crystal, space group, functional, distance to the convex hull [meV per atom], E_coh per atom [eV per atom], density [g/cc]
C8H12O2, P2_1, r2SCAN+rVV10, 155, 4.59, 1.32